DD-RSH-CAM run on orthorhombic germanium selenide, substitutional Mn impurity at the Ge site (remark: this charge state isn't settled) finished: shortest Mn–Se bond length, q = 0 = 2.61 Å, Mn displacement from the ideal lattice site, charge state 0 = 0.57 Å, shortest Mn–Se bond length, q = -2 = 2.60 Å, Mn displacement from the ideal lattice site, charge state -2 = 0.65 Å